Computed values

Sc$_3$Hf$_3$TaN$_8$ (No. 166) was studied in DFT-r2SCAN, where its mean Bader charge on scandium atoms equals 1.83 e, its mean Bader charge on hafnium atoms equals 2.26 e, its mean Bader charge on tantalum atoms equals 2.50 e and its mean Bader charge on nitrogen atoms equals -1.85 e.
Within r²SCAN+rVV10, LiBaScBr6 (P-31c) is found to have a mean Bader charge on lithium atoms of 0.91 e, a mean Bader charge on barium atoms of 1.60 e, a mean Bader charge on scandium atoms of 1.94 e and a mean Bader charge on bromine atoms of -0.74 e.
Within r²SCAN+rVV10, Ag$_2$HgSeBr$_2$ (No. 36) is found to have a mean Bader charge on silver atoms of 0.46 e, a mean Bader charge on mercury atoms of 0.47 e, a mean Bader charge on selenium atoms of -0.33 e and a mean Bader charge on bromine atoms of -0.53 e.
ScSbSe (P4/nmm) was studied in DFT-r2SCAN, where its mean Bader charge on scandium atoms equals 1.65 e, its mean Bader charge on antimony atoms equals -0.22 e and its mean Bader charge on selenium atoms equals -1.43 e.